Computed values

[SCAN+rVV10] Ag5Sn (P2/m): density of states within about 0.4 eV of the Fermi level = 0.284 states/eV per atom
[MACE-MPA-0 (machine-learned potential)] tetragonal Co2AgSi2 (P4/mbm): shear modulus (Hill average) = 59.43 GPa, Young's modulus (Hill average) = 161.7 GPa, elastic constant C11 = 269.8 GPa, elastic constant C12 = 170.6 GPa, elastic constant C13 = 118.0 GPa, elastic constant C33 = 392.8 GPa
[r2SCAN] Ru2PtAl3 (Cmmm), at 3 GPa: longest distance from Al to its first shell of neighbours = 3.049 Å, change in volume = -1.318 %
[WC] rhombohedral Ti3Nb3Ir2 (R32) (remark: doubtful: it includes the strain energy of another functional's geometry): formation energy = -0.5 eV/atom
[r²SCAN+D3(BJ)] 1T-TaS2 (P-3m1), +2.4% uniaxial strain along [11-20]: lattice constant a = 3.370 Å, lattice constant c = 5.901 Å, density = 6.915 g/cm³, mean distance to the nearest neighbour = 2.462 Å, shortest distance from S to its first shell of neighbours = 2.462 Å, longest distance from S to its first shell of neighbours = 2.474 Å; vs lab value: unstrained TaS2 (1T, P-3m1): a = 3.36, c = 5.9 Å (298 K, powder X-ray diffraction); unstrained TaS2 (1s, P-3m1): density 7.16 g/cm³ (x-ray)
[PBEsol] hexagonal PtCd5 (P-62m): lowest optical phonon at the zone centre (negative if imaginary) = 69.90 cm⁻¹, resistivity from phonons at 300 K (in the basal plane) = 8.305 μΩ cm, resistivity from phonons at 300 K (along c) = 6.880 μΩ cm, electron-phonon coupling constant λ = 0.336, electrons' mean free path at 300 K = 14.36 nm
[r2SCAN] tetragonal Ga3B4P7 (I-4m2), biaxially strained by -3% in the (100) plane (remark: without LO-TO splitting): highest zone-center phonon frequency = 739 cm-1
[PBEsol] monoclinic Sr2Hf3O8 (C2/m): transverse speed of sound in a polycrystal = 2.644 km/s, elastic Debye temperature = 357.6 K
[PBEsol] orthorhombic CrAu5 (Cmmm): formation energy = 0.0 eV/atom
[PBEsol] tetragonal CsAgHgSe2 (I-4m2) (remark: doubtful: the gap is so narrow that the bands may be inverted): hole mass (harmonic mean over directions) = 0.227 m_e
[r²SCAN+D3(BJ)] ZnIn2ZrN4 (I-4) (remark: without LO-TO splitting): highest zone-center phonon frequency = 691 cm-1
[rVV10] Mg2CuZnO4 (Pmm2): formation energy = -1.9 eV/atom
[PBEsol+DMFT] rhombohedral Hf2Mo3Pt (R-3m): largest lasting moment of a d shell in the paramagnet = 0.091 μB, largest instantaneous moment of a d shell = 1.760 μB, mass enhancement of the quasiparticles = 1.068
[PBEsol] tetragonal Sc2HfGaC (P4/mmm): elastic constant C33 = 329.7 GPa, elastic constant C44 = 86.00 GPa, Drude plasma energy (mean over directions) = 3.220 eV, Drude plasma energy (in the basal plane) = 3.046 eV, Drude plasma energy (along c) = 3.544 eV, resistivity times mean free path, ρλ (mean over directions) = 20.31 10⁻¹⁶ Ω m²
[r2SCAN] tetragonal ordered Si0.125Ge0.875 (P-4m2): formation energy = 0.0 eV/atom
[rVV10] trigonal W3MoSe2Te6 (P3m1): formation energy = -0.1 eV/atom